{"compound": "Pt3Au", "space_group": "Pm-3m", "system": "(111)-oriented surface, film thickness 11.6 Å", "method": "PBEsol", "remark": "doubtful", "density of states within about 0.2 eV of the Fermi energy [states/eV per atom]": 1.099}
{"compound": "wurtzite CdS", "space_group": "P6_3mc", "system": "Bi atom occupying a S lattice site, 1 of 18 replaced", "method": "PBEsol", "ΔE_sub [eV]": 3.02}
{"compound": "Bi3SbTe6", "system": "Mn atom occupying a Bi lattice site (site 1 of 3) in a sheet, 1 of 6 replaced", "method": "r²SCAN", "net magnetic moment of the simulation cell (spin only) [Bohr magnetons]": 4, "maximum site-projected spin moment [Bohr magnetons]": 4.101}
{"compound": "In2Al5GaO12", "space_group": "P1", "method": "MACE-MPA-0+D3(BJ) (machine-learned potential)", "mean atomic volume [Å³/atom]": 10.9}